## Ag2PbSiS2Se2 in C2
r²SCAN results
transverse speed of sound in a polycrystal: 1.510 km/s
elastic Debye temperature: 175.2 K

## CrPt5 in P4/mmm
PBEsol results
transverse speed of sound in a polycrystal: 2.240 km/s
elastic Debye temperature: 308.0 K

## CsRbAu2Cl2F4 in Cm
PET-MAD-S 1.6 (machine-learned potential) results
transverse speed of sound in a polycrystal: 1.075 km/s
elastic Debye temperature: 121.9 K

## Al2Ga4PAs5 in Pmm2
PET-MAD-S 1.6 (machine-learned potential) results
transverse speed of sound in a polycrystal: 3.015 km/s
elastic Debye temperature: 353.3 K

## HgZn2CdSSe3 in Cm
SevenNet-0 (machine-learned potential) results
transverse speed of sound in a polycrystal: 1.650 km/s
elastic Debye temperature: 186.9 K

## La3YSc4S12 in Pm
PBEsol results
transverse speed of sound in a polycrystal: 2.987 km/s
elastic Debye temperature: 356.6 K

## Pt3CdAg in P2/m
PET-MAD-S 1.6 (machine-learned potential) results
transverse speed of sound in a polycrystal: 1.701 km/s
elastic Debye temperature: 225.2 K

## Ba2HfOS3 in Immm
PBEsol results
transverse speed of sound in a polycrystal: 2.594 km/s
elastic Debye temperature: 301.1 K

## Sn2SiGeSe6 in R3
MACE-MPA-0 (machine-learned potential) results
transverse speed of sound in a polycrystal: 1.651 km/s
elastic Debye temperature: 188.1 K

## ScAlPAs in Cm
PBEsol results
transverse speed of sound in a polycrystal: 1.862 km/s
elastic Debye temperature: 218.5 K

## Li3NbSe2Te2 in Cmm2
PBEsol results
transverse speed of sound in a polycrystal: 1.123 km/s
elastic Debye temperature: 117.6 K

## Mn4Fe2AlPb in I4/mmm
SevenNet-0 (machine-learned potential) results
transverse speed of sound in a polycrystal: 2.405 km/s
elastic Debye temperature: 338.0 K

## Ag3InGa2O6 in C2/m
r²SCAN results
transverse speed of sound in a polycrystal: 2.443 km/s
elastic Debye temperature: 349.6 K

## Cd2Hg4Se5S in Cm
MACE-MPA-0+D3(BJ) (machine-learned potential) results
transverse speed of sound in a polycrystal: 1.230 km/s
elastic Debye temperature: 135.1 K

## Hf6Al3CN2 in C2/m
PBEsol results
transverse speed of sound in a polycrystal: 3.069 km/s
elastic Debye temperature: 404.4 K

## Zn6Se5O in P31m
PET-MAD-S 1.6+D3(BJ) (machine-learned potential) results
transverse speed of sound in a polycrystal: 2.350 km/s
elastic Debye temperature: 287.9 K

## HfZrCr2Mo2 in Imm2
PET-OMat-S (machine-learned potential) results
transverse speed of sound in a polycrystal: 2.514 km/s
elastic Debye temperature: 329.7 K

## Tl3VSe3S in R3m
PET-OMat-S (machine-learned potential) results
transverse speed of sound in a polycrystal: 1.028 km/s
elastic Debye temperature: 110.5 K

## Fe2CuAl3 in P4/mmm
PBEsol results
transverse speed of sound in a polycrystal: 3.963 km/s
elastic Debye temperature: 575.3 K

## Hf3Co3Ni3In2Ga in Imm2
PET-OMat-S (machine-learned potential) results
transverse speed of sound in a polycrystal: 2.223 km/s
elastic Debye temperature: 301.9 K

## InAl2GaO6 in Cm
SevenNet-0 (machine-learned potential) results
transverse speed of sound in a polycrystal: 3.399 km/s
elastic Debye temperature: 507.8 K

## Al3PAs2 in I-4m2
PBEsol results
transverse speed of sound in a polycrystal: 3.553 km/s
elastic Debye temperature: 419.8 K

## CaMg3As2N6 in P1
PET-OMat-S (machine-learned potential) results
transverse speed of sound in a polycrystal: 4.112 km/s
elastic Debye temperature: 577.9 K

## Cs2Mg2Au2Se3S in Cm
PBEsol results
transverse speed of sound in a polycrystal: 1.301 km/s
elastic Debye temperature: 142.3 K